formula & symmetry & system & functional & result \\
\hline
Y$_{6}$InSi$_{2}$ & #71 & (1 1 1) face & DFT (r2SCAN) & work function 3.45 eV \\
Hf$_{3}$ZrO$_{8}$ & #2 & (-1 1 2) face & DFT (r2SCAN) & surface energy 1.44 J/m² \\
HfNbB$_{4}$ & #71 & - & r2SCAN+rVV10 & formation energy -0.94 eV per atom \\
Np2Ir3Ga & P63/mmc & - & DFT (r2SCAN) & computed band gap 0.00 eV \\
Cu2InBS4 & I-4 & - & DFT (r2SCAN) & energy of the cheapest swap of two unlike atoms 0.93 eV \\
Mg3WN4 & Pmn21 & - & hybrid DFT (HSE06) & volume 12.8 Å³ per atom \\
CaIrO3 & Pnma & neutral O vacancy, O-rich & DFT (r2SCAN) & formation energy 3.67 eV \\
InHf$_{4}$N$_{3}$ & #194 & - & DFT (r2SCAN) & density 12.79 g/cm³; energy above competing phases 6 meV/atom; cohesive energy 6.80 eV/atom; states at Fermi level 0.22 per eV per atom \\
RhHf$_{7}$Ti$_{16}$O$_{48}$ & #1 & - & DFT (r2SCAN) & formation energy -3.31 eV per atom \\
SrCa3Sn4O12 & Pm & (121) surface & DFT (r2SCAN) & surface energy 1.43 J/m² \\
L12-ordered Cu$_{3}$Ag & - & (1 1 1) face & DFT (r2SCAN) & work function 4.67 eV \\
Ti$_{3}$SnC$_{4}$ & #221 & - & DFT (r2SCAN) & bulk modulus 236 GPa \\